First-principles data

Q: What does r2SCAN give for Cu2PtTi (P21/m)?
A: The average volume per atom is 13.6 Å³ per atom.

Q: What does r2SCAN give for NbRb3F6 (P-1)?
A: The average volume per atom is 19.7 Å³ per atom.

Q: What does r2SCAN+rVV10 give for butter of antimony (SbCl3) (Pnma)?
A: The average volume per atom is 28.2 Å³ per atom.

Task: estimate the r2SCAN+rVV10 result for Pm2PrCs3S6 (C2/m).
Answer: average volume per atom 30.7 Å³ per atom

Q: What does r2SCAN+rVV10 give for C16H11FeNO5S2 (P-1)?
A: The average volume per atom is 11.2 Å³ per atom.

Task: estimate the r2SCAN+rVV10 result for VFeK2S4 (Fddd).
Answer: average volume per atom 24.4 Å³ per atom

Task: estimate the r2SCAN result for RbCsCO3 (C2/c).
Answer: average volume per atom 19.1 Å³ per atom

Q: What does r2SCAN give for Cu2Li3Ge2 (R-3m)?
A: The average volume per atom is 13.5 Å³ per atom.

Q: What does r2SCAN give for AlPt4Mg2La (R-3m)?
A: The average volume per atom is 18.3 Å³ per atom.

Task: estimate the r2SCAN result for Y2Rh3Ga9 (Cmcm).
Answer: average volume per atom 16.5 Å³ per atom

Q: What does r2SCAN give for Zn3CoY10 (P63/mmc)?
A: The average volume per atom is 26.5 Å³ per atom.

Task: estimate the r2SCAN result for AlSr3SbO7 (I4mm).
Answer: average volume per atom 13.1 Å³ per atom

Task: estimate the r2SCAN+rVV10 result for Bi2Pt2Sr (P4/nmm).
Answer: average volume per atom 25.3 Å³ per atom

Task: estimate the r2SCAN result for FeSn2Te2F2 (P-4m2).
Answer: average volume per atom 22.8 Å³ per atom

Task: estimate the r2SCAN result for Fr2MgF4 (I4/mmm).
Answer: average volume per atom 19.5 Å³ per atom

Task: estimate the r2SCAN result for Zr6BBi2 (P-62m).
Answer: average volume per atom 21.4 Å³ per atom